amorphous In-Zn mixed oxide with a molar In-to-Zn ratio of 2:1, O atom (bonded to 3 In and 1 Zn; 3.55 Å from the defect) at an O vacancy (charge +2; the missing O was bonded to 2 In and 1 Zn; nearest metals In at 2.4 Å, Zn at 2.6 Å, In at 2.8 Å, In at 3.0 Å and In at 3.1 Å); LAK on r2SCAN geometries (remark: such values missed their lab check; a learned potential made the glass; the sign means little, as η is near 1); quadrupole coupling C_Q of ¹⁷O -3.15 MHz
bare θ-TaN(0001), ending in Ta, surface Ta atom (bonded to 3 N and H, and to C and Si of the adsorbate; level with the adsorbate-free surface's top heavy atom; one of 2 alike) beside reacted SiMe3Cl (split into C2H6Si (on Ta), CH3 (on Ta) and Cl (on Ta)), surface coverage 1.12 nm⁻²; r2SCAN ΔSCF on r2SCAN+rVV10 geometries (remark: its lab check passed, but had no case like this; the surface is metastable, as it has a lower form; other products may be lower); core-level Ta 4f7/2 binding-energy shift (relative to the substrate's own line) -0.79 eV; initial-state part of the Ta 4f7/2 shift (relative to the substrate's own line) -0.39 eV; final-state (screening) part of the Ta 4f7/2 shift (relative to the substrate's own line) -0.40 eV
loss of H⁺ and H<sub>2</sub>O from the neutral complex [Bi(C<sub>6</sub>H<sub>5</sub>O<sub>7</sub>)(H<sub>2</sub>O)<sub>4</sub>] to form [Bi(C<sub>6</sub>H<sub>4</sub>O<sub>7</sub>)(H<sub>2</sub>O)<sub>3</sub>]⁻ in water, ligand, in any protonation state: citrate; PBE0-D3(BJ)/SMD//B3LYP-D4 with no outer waters and a literature proton hydration energy (remark: the same calculation in ωB97M-V/SMD missed its lab check; the method's mean absolute error on like measurements is 4.1 log units); pKa at 25 °C 7.7
gas-phase dissociative ionization e⁻ + MnCp(CO)2(NCMe) → MnCp(CO)(NCMe)⁺ + CO + 2 e⁻, NCMe: acetonitrile; ωB97M-V//ωB97X-D3(BJ) (remark: not checked against measurements; far from the other functionals; a ground state's spin is unsure); thermochemical threshold energy at 0 K 6.54 eV
B-Ta2O5 [C2/c], B on O's site, on the 8f site with 2 Ta neighbours at a mean 1.92 Å, with the pure elements as reservoirs; HSE06 (remark: an unsure finite-size correction; not checked against measurements); formation energy with Fermi level in mid gap -0.08 eV; most stable charge with Fermi level in mid gap 5 e; formation energy with Fermi level at valence band top (charge +5) -11.95 eV
gas-phase dissociative electron attachment e⁻ + S(NHMe)(NEtMe) → S(NHMe)⁻ + NEtMe; PBE0-D3(BJ)//ωB97X-D3(BJ) (remark: not checked against measurements); thermochemical threshold energy at 0 K 1.04 eV
pre-reactive complex for the protonolysis reaction Hf(OH)<sub>2</sub>I<sub>2</sub> + H<sub>2</sub>O → Hf(OH)<sub>3</sub>I + HI in the gas phase, total electron spin 0; ωB97M-V//ωB97X-D3(BJ) (remark: not checked against measurements); enthalpy at 298 K relative to the separated reactants -67.4 kJ/mol
monoclinic Al<sub>3</sub>N<sub>4</sub>Y [Cm], platinum-on-aluminum substitution (Pt<sub>Al</sub>), chemically ordered alloy, 2a site, 4 N neighbors, mean bond length 1.95 Å, elemental reservoirs; rev-vdW-DF2 with HSE06 band edges (remark: not checked against measurements); formation energy with Fermi level in mid gap 5.87 eV; most stable charge with Fermi level in mid gap 0.00 e
trigonal HfS<sub>2</sub> [P-3m1], 1T polytype, uniaxial tension along [2-1-10], all other stress components relaxed; r2SCAN+rVV10 (remark: past the first instability in r2SCAN+rVV10); transverse strain (perpendicular to the load and to [01-10], at 15% tensile strain) -3.9 %; transverse strain (perpendicular to the load and to [01-10], at 17.5% tensile strain) -4.9 %; transverse strain (perpendicular to the load and to [01-10], at 20% tensile strain) -6.1 %; transverse strain (perpendicular to the load and to [01-10], at 22.5% tensile strain) -7.6 %; transverse strain (perpendicular to the load and to [01-10], at 23.8% tensile strain) -9.4 %; transverse strain (perpendicular to the load and to [01-10], at 25% tensile strain) -11.4 %
gaseous Rh(MeCp)(cod), name: (1,5-cyclooctadiene)(methylcyclopentadienyl)rhodium; G0W0@ωB97X-D3(BJ)//ωB97X-D3(BJ) (remark: not checked against measurements); binding energy of occupied level 25 (counted from the highest, with levels of like energy grouped) 21.7 eV; binding energy of occupied level 26 (counted from the highest, with levels of like energy grouped) 22.3 eV; binding energy of occupied level 27 (counted from the highest, with levels of like energy grouped) 23.8 eV; binding energy of occupied level 28 (counted from the highest, with levels of like energy grouped) 25.5 eV; binding energy of occupied level 29 (counted from the highest, with levels of like energy grouped) 26.8 eV
As_Ga point defect near the interface of a coherent In<sub>0.5</sub>Ga<sub>0.5</sub>As epilayer on InP(001), 5.2 Å from interface 1 on the In<sub>0.5</sub>Ga<sub>0.5</sub>As side, site with 4 As neighbors; HISS (remark: one site in one model; the same calculation in HSE06 missed its lab check); effective correlation energy U (charge +1) 0.32 eV
α-quartz SiO2(10-10) with 7.6 vicinal silanols per nm², after adsorbing 4.6 HCl per nm², 1.31 nm² supercell; r2SCAN+rVV10 (remark: from a provisional projection); mean Cl-H ICOHP (added Cl bonded to 1 H) -7.45 eV; mean Cl-H bond order ICOBI (added Cl bonded to 1 H) 0.81
aqueous oxidation of the Ge-Si bond of Ge(OH)-Si at a corner of a ten-atom cage cut from silicon and capped with H, as on a (111) face, with Si elsewhere (a cluster model of SiGe) by peracetic acid, stepwise oxidation mechanism, 3 additional explicit waters, etchant concentration 1 mol/L; PBE0-D3(BJ)/SMD//B3LYP-D4 (remark: this method missed its lab check; ωB97M-V's barriers for Ge and SiGe are far above those from measured etch rates); Gibbs energy barrier at 25 °C (largest rise from the reactants or any minimum reached first) 74.7 kJ/mol; log10 of the Eyring rate per bond in s⁻¹ (25 °C, 1 mol/L of etchant) -0.3
reaction Rh(EtCp)(chd)* → Rh(EtCp)* + chd* on Rh(111) precovered with 5.7 NH per nm², 1.57 nm² cell, chd: 1,3-cyclohexadiene; RPBE//rev-vdW-DF2 (remark: the path may rise further; a lower path may have been missed; only an estimate, as no saddle converged); energy of the transition state relative to the gas-phase reactant 2.25 eV
an O vacancy with added N near the interface of monoclinic HfO2(001) on amorphous SiO2, 0.8 Å into the monoclinic HfO2 from interface 2; HSE06 (remark: one site in one model); net spin moment (charge state +1) 0.00 μB; length of the N atom's shortest bond, to O (charge state +1) 1.451 Å; intrinsic atomic orbital (IAO) charge of the N atom (charge state +1) -0.58 e
monoclinic O<sub>2</sub>Zr [P2<sub>1</sub>/c], pair made of a gallium-on-zirconium substitution and a nitrogen-on-oxygen substitution (Ga<sub>Zr</sub>–N<sub>O</sub>), energetically preferred configuration in each charge state; HSE06 (remark: not checked against measurements); lowest principal value of the elastic dipole (positive if it expands the crystal) (charge +4, Fermi level at the valence band top) 2.2 eV; middle principal value of the elastic dipole (positive if it expands the crystal) (charge +4, Fermi level at the valence band top) 16.6 eV; highest principal value of the elastic dipole (positive if it expands the crystal) (charge +4, Fermi level at the valence band top) 20.1 eV
wurtzite AlN [P63mc], Pd on Al's site, charge -2, spin 1/2, about Cs symmetry; PBEsol on HSE06 geometries; net spin on all the Al atoms 0.05 electrons; net spin on all the N atoms 0.36 electrons; net spin on all the Pd atoms 0.59 electrons
SiH<sub>3</sub>SiH<sub>2</sub> on Ni-terminated δ-Ni<sub>2</sub>Si(100) (b < a < c setting) with 5.7 Cl nm⁻² preadsorbed, supercell area of 1.05 nm²; rev-vdW-DF2 (remark: this method missed its lab check on clean surfaces; the layer rearranges into a higher form than its reference, and a lower one may exist; an adsorbate has partly split); formation energy (against SiH4(g) and H2(g)) -1.66 eV
sinoite (N<sub>2</sub>OSi<sub>2</sub>), scandium-on-silicon substitution (Sc<sub>Si</sub>), M<sub>tot</sub> = 1 μ_B at q = 0, M<sub>tot</sub> = 0 μ_B at q = -1; DD-r2SCAN; transition level above valence band (0/-1) 1.73 eV; transition level below conduction band (0/-1) 6.31 eV
interfacial Ge in the Cu(111)/two-layer graphene coincidence supercell, solute on the Cu site of highest compression, interfacial coverage 1 atom / 0.66 nm², surface cells matched 12:13, rotation 16.1°, graphene strained -1.5% and -1.5%; r2SCAN+rVV10 (remark: not checked against measurements; an idealized interface, with no sites tried inside the graphene); segregation energy from a substitutional site in bulk Cu (negative if bound) 0.15 eV
cubic RuTi [Pm-3m], rhodium diffusing by the vacancy mechanism, starting from Rh_Ti + V_Ti, lowest-energy pair with Rh moved to the Ru site; PBEsol on r2SCAN geometries (remark: the same calculation in r2SCAN missed its lab check; an upper bound); activation energy of diffusion at a fixed vacancy concentration 2.62 eV
amorphous Ga-Zn oxide (Ga:Zn = 1:5), O atom (bonded to 1 Ga and 3 Zn; 3.64 Å from the defect) at interstitial H (charge +1; as a hydroxyl; nearest metals Zn at 2.4 Å, Ga at 2.5 Å, Zn at 2.6 Å, Ga at 2.6 Å and Zn at 2.8 Å); LAK on r2SCAN geometries (remark: such values missed their lab check; a learned potential made the glass); quadrupole coupling C_Q of ¹⁷O 3.55 MHz
SiGe (F-43m) with Zn on 1.56% of the Si sites (3.7×10²⁰ cm⁻³), ordered alloy, periodic array of neutral dopants, at the undoped r2SCAN lattice, no spin-orbit coupling; LAK on r2SCAN geometries (remark: not checked against measurements); Fermi level below the valence band edge (undoped host with as many holes in rigid bands) 0.289 eV; density of states at the Fermi level (undoped host with as many holes in rigid bands) 4.1e+21 per eV per cm³
reaction Ir(EtCp)(CO)2* → Ir(cyclo[C(CHCH3)CHCHCHCH])(CO)2* + H* on Ir(111) precovered with 5.6 NH per nm², supercell area of 1.61 nm²; harmonic transition-state theory on rev-vdW-DF2 (remark: this method missed its lab check on clean surfaces' barriers; the layer has a lower arrangement that the search missed; the layer rearranges into a higher form than its reference, and a lower one may exist; the search may have missed a lower arrangement of the layer; may be too fast, as any rise to the separated fragments isn't counted); log10 of the reaction probability per collision from the gas (300 °C, if the layer doesn't block it) 0.0
GaN, pair made of a beryllium-on-gallium substitution and a vacant gallium site (Be<sub>Ga</sub>–Vac<sub>Ga</sub>), charge -1, spin 3/2, about C1 symmetry, nucleus: N with 3 Ga at 1.92 to 1.93 Å, 3.62 Å from the atom with the most spin, mean of 2 alike; HSE06; isotropic ¹⁴N hyperfine coupling a 12.0 MHz; axial ¹⁴N hyperfine coupling b (A∥ = a + 2b) 12.5 MHz; quadrupole coupling eQVzz/h of ¹⁴N 4.01 MHz; field-gradient asymmetry η 0.02; net spin on the atom (in its Voronoi cell) 0.821 electrons; net s spin on the atom (in its PAW sphere) 0.023 electrons
diamond (Fd-3m) with Tl_C defects at a concentration of 2.8×10²¹ cm⁻³ (site fraction 1.56%), periodic dopants in the neutral charge state, lattice vectors of the r2SCAN-relaxed undoped host, spin-orbit effects omitted; r2SCAN (remark: not checked against measurements); shift of the conduction band edge on doping (aligned at the host's cores) 0.035 eV; spectral weight kept by the conduction band edge 87 %; share of the conduction band edge on Tl 3.1 %; spin splitting of the conduction band edge (minority minus majority) 0.019 eV
RhSi [Pnma], Li on Si's site, rich limits set by the pure elements or spontaneous vacancies, ignoring other compounds; RPBE on r2SCAN geometries (remark: not checked against measurements); solution energy (Rh-rich, Li from bulk Li) -0.07 eV; solution energy (Si-rich, Li from bulk Li) 1.51 eV
bare InP(110) surface, band of the In-Cl stretch of Cl bonded to In (one mode per cell) at the reacting site after the step HfCl4 → HfCl3* + Cl*, 1.5 nm² surface cell; PBEsol (remark: not checked against measurements; the product may have lower forms); infrared intensity (per cell, field normal to the surface) 3.8 km/mol
Zn<sub>2</sub>SnO<sub>4</sub> (P<sub>4122</sub>) with 3.12% Cl substitution for O (1.5×10²¹ cm⁻³), ordered neutral dopant array, site next to 3 zinc and 1 tin atoms, undoped r2SCAN cell, site symmetry 1, no spin-orbit coupling; r2SCAN (remark: not checked against measurements); Fermi level above the conduction band edge (undoped host with as many electrons in jellium) 1.388 eV
amorphous In-Zn mixed oxide with a molar In-to-Zn ratio of 5:1, O atom (bonded to 3 In; to 4 In without the defect; 3.26 Å from the defect) at an O vacancy with one H 3.7 Å away (charge -1; as H on metal; the missing O was bonded to 3 In; the metals nearest to the vacant site are In at 1.9 Å, In at 2.0 Å, In at 2.4 Å, In at 2.7 Å and Zn at 4.0 Å); r2SCAN (remark: such values missed their lab check; a learned potential made the glass; the structure isn't a minimum in HSE06; it may ionize in a larger cell; metals trap two of the electrons, and in HSE06 such forms are almost never as stable as charge +1; the sign means little, as η is near 1); quadrupole coupling C_Q of ¹⁷O -4.70 MHz; field-gradient asymmetry η 0.91
reaction Hf(MeCp)2(NH)* → Hf(MeCp)2* + NH* on Hf/N-terminated HfN(100); rev-vdW-DF2 (remark: this method puts whole depositions too far uphill; an adsorbate's ring lies on the surface, and has nearly left its metal); reaction energy (each species adsorbed separately) 1.71 eV
isolated Cr(ads) at step B (triangular microfacet) of Cu(111); transition-state theory on r2SCAN+rVV10 (remark: this method missed its lab check on barriers); rate per path of hopping along the step's foot (25 °C) 7.7e+08 s⁻¹; rate per path of hopping along the step's foot (100 °C) 3.8e+09 s⁻¹; rate per path of hopping along the step's foot (250 °C) 2.3e+10 s⁻¹; rate per path of hopping along the step's foot (400 °C) 6.3e+10 s⁻¹